DFT results

| compound | symmetry | system | theory | remark | result |
|---|---|---|---|---|---|
| Ta in place of Hf at the 180° domain wall on (100) in polar orthorhombic (Pca21) Hf0.5Zr0.5O2 | - | with the tetragonal pattern reversed and the polar layers in register, cations ordered in planes that alternate along c, charge +1, defect at (0, 0, 0) of the non-polar parent's cell, one defect per 51 Å² of wall, wall moving with oxygen crossing the cation plane | PBEsol on r²SCAN+rVV10 geometries | not checked against measurements; uncorrected for its images' field, which can attract the wall | migration barrier for the domain-wall step through the defect, easier direction 0.149 eV; energy barrier for the DW to step through the point defect, hard direction of motion 0.222 eV; overall migration barrier of the domain wall past the defect in the easier direction 0.198 eV; largest overall uphill energy for the domain wall to get past the defect, harder of the two directions 0.222 eV |
| Si(110) with adsorbed H covering the rest of the surface | - | band of the Si-H stretch of SiH bonded to three Si (2 modes per cell) at the reacting site after the step SiH2Cl2(g) → SiH2Cl* + Cl* (at two bonded surface atoms (bare Ge and bare Ge)), 1.3 nm² cell | GGA-PBEsol | the product may have lower forms | average length of the bonds undergoing the stretching vibration 1.505 Å |
| amorphous InGaZnO₄ with a low mass density of 5.24 g cm⁻³ | - | O atom (bonded to 2 In and 2 Zn; 3.38 Å from the defect) at an O vacancy (charge 0; the missing O was bonded to 2 In and 1 Zn; nearest metals In at 1.8 Å, Zn at 2.1 Å, In at 2.5 Å, Ga at 3.1 Å and Ga at 3.6 Å) | r2SCAN meta-GGA | not checked against measurements; a learned potential made the glass; with the core hole its sign may differ | O 1s binding energy shift without final-state effects, relative to the O average in the defect-free film 0.42 eV; ΔEB(O 1s, initial state) with respect to the same site in the defect-free cell 0.14 eV |
| pair of neutral Lu and Bi atoms in vacuum | - | lowest electronic state found, head-on collision, by centre-of-mass energy | scalar-relativistic Hartree-Fock | not checked against measurements; lacks spin-orbit coupling, which matters here | minimum approach distance at an energy of 1 eV 2.388 Å; minimum approach distance at an energy of 3 eV 2.194 Å; minimum approach distance at an energy of 10 eV 1.920 Å; minimum approach distance at an energy of 30 eV 1.626 Å; minimum approach distance at an energy of 100 eV 1.304 Å |
| HZO | Pc | Ti diffusing interstitially, an ordered alloy, path: the lowest for long-range travel along one line, charge +2 | HSE06 hybrid DFT | depends on the cell's size; a change of spin could lower the barrier; a rival form or path lies close; the supercell may bias an open shell's anisotropy; not checked against measurements | ΔP_min, lowest principal value of the transition-state elastic dipole tensor less the orientational average of the ground-state one (P > 0 for expansion) -11.8 eV; ΔP2 (ΔP1 ≤ ΔP2 ≤ ΔP3), principal values of the saddle-point elastic dipole minus the orientation-averaged ground-state dipole, positive = expansive 1.1 eV; max. principal value of the migration dipole tensor, transition state minus orientational average of the ground state (> 0 for expansion) 23.4 eV |
| sinoite (disilicon dinitride oxide) | - | substitutional Sb on the Si site, in its lowest form at each charge | DD-r²SCAN | not checked against measurements | lowest principal value of the force dipole tensor at defect charge q = -1, Fermi level at the top of the valence band (positive when it dilates the crystal) 2.2 eV; intermediate principal value of the elastic dipole tensor (positive = expansive) for charge state -1, Fermi level at the VBM 14.5 eV; P_max(q = -1, EF = E_VBM), largest eigenvalue of the elastic dipole tensor (positive = expansion) 28.1 eV |
| intermediate in the aqueous oxidation of the Ge-Ge bond of Ge(GeH3)F2-GeH3 (a cluster model of germanium) by H2O2 | - | 3 further explicit waters, etchant at 1 mol/L, multistep oxidation; at this point: adduct | B3LYP-D4/C-PCM | - | germanium–germanium separation along the bond to the leaving group 2.445 Å; new-bond length d(Ge–O) 1.921 Å; angle between the newly formed bond and the leaving-group bond 114 degrees |
| ferroelectric lithium niobate | R3c | interstitial Zn atom | r2SCAN meta-GGA | a lower state may be missing; the guest may have taken a host atom's site | unpaired-spin count for q = +2 0.0 |
| gaseous SnCl2(OMe) | - | name: dichloro(methoxo)tin | ωB97X-D3(BJ) | - | shortest center-to-ligand Sn-Cl distance 2.317 Å; longest center-to-ligand Sn–Cl distance 2.334 Å; interatomic distance d(Sn-O) 1.955 Å; Cl–Sn–Cl interatomic angle 108 degrees; smallest chlorine–tin–oxygen angle 104 degrees; maximum Cl-Sn-O angle 106 degrees |
| dissociative ionization of gaseous TaF(NH₂) to TaF⁺ + NH₂ + 2e⁻ by electron impact | - | - | B2GP-PLYP-D3(BJ)//ωB97X-D3(BJ) | not checked against measurements; a ground state's spin is unsure; spin-contaminated | thermochemical reaction threshold ΔE(0 K) 12.14 eV |
| wurtzite zinc oxide | P6₃mc | substitutional Hf on the Zn site, charge +2, no free-carrier scattering, 1e20 defects/cm³, averaged over directions | PBEsol (partly with r²SCAN force constants) + T-matrix and Boltzmann transport | the same calculation in r2SCAN missed its lab check on dopants that give free carriers; the defect's scattering is probably a little low; the change in the bonds probably reaches beyond the atoms calculated | phonon thermal conductivity at room temperature with defect-induced force-constant changes but no mass difference 30.6 W/mK |
| hydroxylated monoclinic HfO₂(1̄11) slab carrying 2.3 bridging and 2.3 terminal OH groups per square nanometer | - | band of the O-H stretch of OH bonded to Hf (one mode per cell) at the reacting site before the step O-H* + HfBr4 → O-HfBr3* + HBr, 1.3 nm² cell | GGA-PBEsol | - | average length of the bonds undergoing the stretching vibration 0.972 Å |
| gas-phase reaction Ge(thd)2 → Ge(thd) + thd | - | thd: 2,2,6,6-tetramethyl-3,5-heptanedionato | PBE0-D3(BJ) | not checked against measurements | ΔH_diss(298 K) of the bond 349.2 kJ mol⁻¹; ΔrS(298 K, 1 bar) 225 J/(mol K) |
| the gas-phase dissociative ionization e⁻ + WO2(OMe) → WO2 + OCH3⁺ (rearranged) + 2 e⁻ | - | - | B2GP-PLYP-D3(BJ)//ωB97X-D3(BJ) | not checked against measurements | thermochemical reaction threshold ΔE(0 K) 12.15 eV |
| anatase TiO₂ supercell of 8 formula units with 1 Bi and 1 Ta substituting for Ti | - | lowest arrangement found, stress-free, space group P1 | DFT-LDA | not checked against measurements | calculated energy gap 1.4 eV |
| gaseous CF3OCF=CF2 | - | name: perfluoro(methyl vinyl ether) | ωB97X-D3(BJ) | - | r_min(C–F bond) 1.313 Å; max. C-F bond distance 1.329 Å; C–C bond distance 1.322 Å; r_min(C–O bond) 1.360 Å; max. C-O bond distance 1.376 Å |
| α-quartz silica | P3₂21 | substitutional N on the O site paired with substitutional P on the Si site, in its lowest form at each charge | HSE06 hybrid DFT | not checked against measurements | relaxation volume of the defect with charge +1, electron chemical potential at the VBM -10.1 Å³; V_rel (q = +1, EF = CBM) 6.8 Å³ |
| YAl2Ge2 | P-3m1 | r2SCAN structure | HSE06 + Boltzmann transport with a constant mean free path | the same calculation in r2SCAN missed its lab check; so anisotropic that a polycrystal's value can lie far from the mean | apparent carrier conc. n_Hall at 295 K (from magnitude of avg. RH) 1.05 ×10²² cm⁻³; μH/λ at 295 K (mean free path λ in nm) 3.31 cm2/V·s |
| amorphous MoO3 with 4.1 OH per nm² (a model of molybdenum's native oxide) | - | H2O adsorbed on a full inhibitor layer of aniline (bound by aniline + OH* → C6H6N* + H2O; 2.7 per nm²), 1.46 nm² cell | rev-vdW-DF2//r²SCAN+rVV10 | r2SCAN+rVV10 missed its lab check on layers' densities and losses; one patch of a glass that a learned potential made | molecular adsorption energy, E(surface + molecule) − E(surface) − E(molecule) -0.45 eV |
| elementary step CH₃NC(CH₃)NC* → CH₂NC(CH₃)NC* + H* at the Co/Si-terminated (100) surface of CoSi | - | - | RPBE//rev-vdW-DF2 | - | ETS − EIS, with the adsorbed reactant as initial state 0.77 eV |
| clean molybdenum (110) surface | - | reaction Mo(PhEt)2 → C16H19Mo* + H* (by C-H scission; Mo(PhEt)2 = bis(ethylbenzene)molybdenum) at a full inhibitor layer of bis(dimethylamino)dimethylsilane (bound by SiMe2(NMe2)2 → SiC6H17N2* + ½ H2; 2.0 per nm²), less one molecule per cell,, 1.54 nm² cell | r²SCAN+rVV10 | not checked against measurements; a spectator ligand has slipped on or left its metal | Ea from the adsorbed state 0.03 eV |
| a free-standing (101) film of 8 cation layers cut from polar orthorhombic (Pca21) ZrO2 | - | polar axis c, with 3 HCl taken up on each face per 37 Å² cell | r²SCAN+rVV10 | not checked against measurements; it may have no barrier to the lower form; only metastable | mean bond length ⟨d⟩ between OH and its 2 cation neighbours on the face with negative bound charge 2.12 Å; avg. Bader partial charge of OH (bound to 2 cations, negative polar surface) -0.67 e; mean metal–H₂O distance for H₂O bonded to 1 metal atom at the negative polar face 2.32 Å; mean net charge from Bader analysis of H₂O with 1 cation neighbour on the polarisation's negative face 0.00 e |
| interstitial H₂ molecule in a-InGaZnO of composition In:Ga:Zn = 3:1:1 | - | mean over sites beside voids | HSE06 + transition-state theory with r²SCAN prefactors | a learned potential made the glass; not checked against measurements | decimal logarithm of the per-second rate of the lowest-barrier step from H₂ to a metal-bonded H plus a hydroxyl group at 100 °C, charge 0 5.6; decimal logarithm of the per-second rate of the lowest-barrier step from H₂ to a metal-bonded H plus a hydroxyl group at 250 °C, charge 0 7.5; decimal logarithm of the per-second rate of the lowest-barrier step from H₂ to a metal-bonded H plus a hydroxyl group at 400 °C, charge 0 8.5 |
| Al⁻ + S channel of DEA to gaseous AlS | - | - | r²SCAN-D4//ωB97X-D3(BJ) | not checked against measurements | thermochemical reaction threshold ΔE(0 K) 3.82 eV |